Simulation summary

When a freestanding sheet of TaO2 is calculated with GGA-PBE, the work function is 6.9 eV.
When Na2NiCl4 in I41/amd is calculated with GGA-PBEsol (remark: doubtful: the average over energy may be far from the value at the Fermi level itself, and can even change the other way), the mean density of states in a window of roughly ±0.4 eV centred on E_F is 0.536 states/eV per atom.
When SiGe in P3m1 is calculated with GGA-PBEsol, the volume is 21 Å3/atom.
When CuIn5Se8 in F-43m is calculated with optB88-vdW, the mean density of states in a window of roughly ±0.4 eV centred on E_F is 0.278 states/eV per atom.